crystal & system & theory & remark & Gibbs energy of the reactant complex relative to the separated reactants (25 °C) [kJ/mol] & Gibbs energy of the first intermediate relative to the separated reactants (with the bond whole and a new group other than water on the metal, 25 °C) [kJ/mol] & Gibbs energy of the second intermediate relative to the separated reactants (with the bond whole and a new group other than water on the metal, 25 °C) [kJ/mol] & Gibbs energy of the third transition state relative to the separated reactants (Hf-O breaks, 25 °C) [kJ/mol] & Gibbs energy of the product complex relative to the separated reactants (25 °C) [kJ/mol] \\
\hline
breaking of the Hf–O bond in the HfO$_2$ model compound Hf(OH)$_3$-OHf(OH)$_3$ by the HO$_2$⁻ ion (its O–O bond remaining unbroken) under aqueous conditions & 3 further explicit waters, etchant at 1 mol/L, a path on which the metal first binds the new group & LC-ωPBE-D3(BJ)/SMD//B3LYP-D4 & this method missed its lab check; includes the metal's uptake of water; the metal may hold too few waters; forms with a further bridge, which can be much lower, were left out & -107.5 & -143.7 & -144.3 & -82.8 & -95.2 \\